Computed values

With PBE, we obtain for ordered MgSn0.5Ge0.5O3 (#146) (under biaxial strain of +2% in the (11-20) plane, other dimensions fixed) a computed minimum direct energy gap of 2.096 eV.